Computed values

r2SCAN+rVV10 predicts that the removal of one surface atom as GeCl(g) on O/Cl:Ge(100)-(2×1) (one Cl on every dimer atom, 12.5 O nm⁻²) (lateral cell area of 1.28 nm²) (remark: not checked against measurements; a rebuilt layer, which a real surface needn't reach; an upper bound) has a removal energy of the most easily removed site found, with surface species providing any ligands of 4.09 eV.
rev-vdW-DF2//r2SCAN+rVV10 gives the removal of one surface atom as TiF4(g) on TiO₂-terminated (001) face of tetragonal SrTiO₃, bare to begin with, after each of 2.5 O per nm² is replaced by 2 F (lateral cell area of 1.21 nm²) (remark: not checked against measurements; an upper bound) a removal energy of the most easily removed site found, with surface species providing any ligands of 5.06 eV.
RPBE//r2SCAN+rVV10 predicts that the removal of one surface atom as H2O(g) on rearranged form of fluorinated hexagonal La2O3(0001), with F, after adsorbing 3.3 HF per nm² (1.20 nm² cell) (remark: not checked against measurements; a rebuilt layer, which a real surface needn't reach; an upper bound) has a removal energy of the most easily removed site found, with surface species providing any ligands of 0.62 eV.
HSE06//r2SCAN+rVV10 predicts that the removal of one surface atom as SiI4(g) on I-covered Si(100) at 6.8 I atoms/nm², starting from the clean p(2×2) buckled-dimer surface (lateral cell area of 1.18 nm²) (remark: not checked against measurements; an upper bound) has a removal energy of the most easily removed site found, with surface species providing any ligands of 4.93 eV.
RPBE//r2SCAN+rVV10 gives the removal of one surface atom as CH4(g) on 4H-SiC(000-1), with one H on each top C atom, after adsorbing 12.2 H per nm² (0.98 nm² cell) (remark: not checked against measurements; a rebuilt layer, which a real surface needn't reach; an upper bound; on the hexagonally stacked one of this polytype's two terraces) a removal energy of the most easily removed site found, with surface species providing any ligands of 2.46 eV.
r2SCAN+rVV10 gives the removal of one surface atom as AlCl3(g) on initially bare amorphous Al2O3, after replacing 5.4 O per nm² by 2 Cl each (1.11 nm² cell) (remark: not checked against measurements; a rebuilt layer, which a real surface needn't reach; an upper bound; one patch of a glass that a learned potential made) a removal energy of the most easily removed site found, with surface species providing any ligands of 2.77 eV.
RPBE//r2SCAN+rVV10 predicts that the removal of one surface atom as NH3(g) on β-Si₃N₄(101̄0) surface bearing 4.5 NH₂ and 4.5 NH per nm², with 0.8 HCl per nm² adsorbed (lateral cell area of 1.32 nm²) (remark: not checked against measurements; an upper bound) has a removal energy of the most easily removed site found, with surface species providing any ligands of 0.93 eV.
RPBE//r2SCAN+rVV10 gives the removal of one surface atom as Ti(g) on C54-TiSi₂(001), restructured from the clean surface, after adsorbing 0.6 O per nm² (lateral cell area of 1.57 nm²) (remark: not checked against measurements; a rebuilt layer, which a real surface needn't reach; an upper bound) a removal energy of the most easily removed site found, with surface species providing any ligands of 6.74 eV.
r2SCAN+rVV10 predicts that the removal of one surface atom as TiF4(g) on initially bare anatase TiO2(001), after adsorbing 7.0 HF per nm² (1.28 nm² cell) (remark: not checked against measurements; a rebuilt layer, which a real surface needn't reach; an upper bound; the starting surface has a lower form) has a removal energy of the most easily removed site found, with surface species providing any ligands of 4.72 eV.
RPBE//r2SCAN+rVV10 predicts that the removal of one surface atom as NbF3(g) on initially bare Nb(110), after adsorbing 4.3 F per nm² (0.92 nm² cell) (remark: not checked against measurements; an upper bound) has a removal energy of the most easily removed site found, with surface species providing any ligands of 5.47 eV.
RPBE//r2SCAN+rVV10 gives the removal of one surface atom as Co(g) on Cl adsorbed on clean Co(0001), coverage 6.3 nm⁻² (lateral cell area of 0.63 nm²) (remark: not checked against measurements; an upper bound) a removal energy of the most easily removed site found, with surface species providing any ligands of 5.14 eV.
RPBE//r2SCAN+rVV10 predicts that the removal of one surface atom as GaCl3(g) on GaN(0001) surface with 3/4 ML OH and 1/4 ML H₂O atop Ga, after substitution of Cl for 5.7 OH per nm² (lateral cell area of 1.05 nm²) (remark: not checked against measurements; a rebuilt layer, which a real surface needn't reach; an upper bound; the polar slab has an unscreened field; the starting surface has a lower form) has a removal energy of the most easily removed site found, with surface species providing any ligands of 4.04 eV.